3C-SiC(110), H-terminated 9.2 Å slab by PET-OMat-S (machine-learned potential) => excess energy per unit surface area vs. the bulk and free H2 molecules -0.202 J m⁻²
Ti3NbN4 in P4/mmm, neutral C interstitial, 32-atom cell by DFT (PBE) => max. displacement of host atoms 0.978 angstrom
Pt2GeSi, (001)-oriented film, thickness t ≈ 7 Å (ordered-cell indices), V substitution at the outermost Ge sites by DFT (PBEsol) => magnetic moment per atom 0.25 μB per atom
Ge4S2SeTe in Pm by DFT (LDA) (remark: doubtful: the gap is so narrow that the bands may be inverted) => CBM effective mass 0.15 m_e